r²SCAN+rVV10 run on TiSi2O6 in the amorphous state, one Xe atom, at one cell's bottleneck, in a ring of 2 Ti, 4 Si and 6 O atoms, centred 1.86 Å from the nearest atom of the undisturbed glass, closest contact Xe to O 2.79 Å, at the transition state (remark: a learned potential made the glass) finished: xenon partial charge from Bader analysis = 0.06 e, largest single-atom displacement of the glass network = 1.01 Å, strain energy E_strain of the host glass = 1.23 eV